With LDA, we obtain for a (110)-oriented surface of Ti2VSn intermetallic (#123) (film thickness 9.3 Å) a work function of 4.76 eV.

With PBEsol, we obtain for the (010) surface of Cd3HgO4 (Pmn21) (12.7 Å film) a surface energy of 0.65 J/m2.

With LDA, we obtain for a (11-20)-oriented surface of YAlCO (#186) (film thickness 8.6 Å) an ionization energy of 3.71 eV.

With SevenNet-0 (machine-learned potential), we obtain for the neutral indium vacancy (site 1 of 2) in scandium indium aluminum nitride ScIn2AlN4 (#10) (relative to the pure elements, supercell of 32 atoms) a defect formation energy of 0.66 eV.

With r²SCAN, we obtain for Zn3CdGe2Pb2As8 (C2) a computed band gap of 0.00 eV.

With PBEsol, we obtain for Sc5IrNi4 intermetallic (#123) a volume of 15.4 Å³/atom.

Calculations on a neutral antimony antisite on the platinum site (next to 11 Pt and 1 Sb) in platinum antimonide Pt8Sb (#139) (27-atom supercell) with r²SCAN yield a mean outward shift of the defect site's first shell of neighbours of 0.005 Å and a largest shift of a host atom of 0.156 Å.

Calculations on a (010)-oriented surface of palladium telluride Pd3Te2 (#72) (film thickness 16.4 Å) with r²SCAN yield a surface energy of 0.40 J/m2.